Within HSE, a Si dangling bond (backed by three Si, a centre of the Pb family) with added O near the interface of Si$_{0.75}$Ge$_{0.25}$(110)/SiO$_2$ interface with Si$_{0.75}$Ge$_{0.25}$ pseudomorphically strained to Si (0.8 Å from interface 2 on the Si$_{0.75}$Ge$_{0.25}$ side) (remark: one site in one model; the passivant also bonds to other atoms; the defect moves or rebonds away from this site; this method missed its lab check) is found to have an a$_{iso}$ (29Si, atom with the most spin, q = 0) of -434.5 MHz.
Within HSE, a Si vacancy near the Si$_3$N$_4$/Si(111) interface (d = 7.0 Å into Si from interface 1, 4 bonded Si neighbours) (remark: one site in one model; this method missed its lab check) is found to have an a$_{iso}$ (29Si, atom with the most spin, q = +1) of -185.4 MHz.